Computed values

Cl₂Mg₄NP [#119] by GGA-PBEsol => a 4.918 angstrom, cell parameter along the c axis 11.22 angstrom, ρ 2.607 g/cm3, mean distance to the closest neighbouring atom 2.333 angstrom
Cl₅Na₃Zn [#140] by PET-OMat-S (machine-learned potential) => C11 22.85 GPa, C12 12.84 GPa, C13 12.44 GPa, C33 21.51 GPa, C44 -18.78 GPa
GePd₂Pt₂Si₃ [#6], [100], [010] shear strain component = +1.5% by GGA-PBE => electronic density of states near the Fermi level (within about 0.2 eV) 0.257 states/eV per atom
Se₂SnTe₂Zr, 2D slab by WC (remark: doubtful) => electron work function 5.10 eV
Al₂In₂N₃P [#25], under biaxial strain of +1.5% in the (001) plane by GGA-PBEsol => average volume per atom 15.0 Å3/atom
β-N₄Si₃, under biaxial strain of +1.5% in the (112̄0) plane by GGA-PBEsol => low-frequency dielectric constant 8.3 [experiment: unstrained N4Si3 (β, P63/m): static permittivity 7.9 (ceramic, 298 K)]
SnGeSi14 [P-42m] by r2SCAN meta-GGA => harmonic mean of the directional hole effective masses 0.222 m_0
H₄Nb₂Zr [#88] by MACE-MPA-0 (machine-learned potential) (remark: without LO-TO splitting) => highest Γ-point phonon frequency 1253 cm-1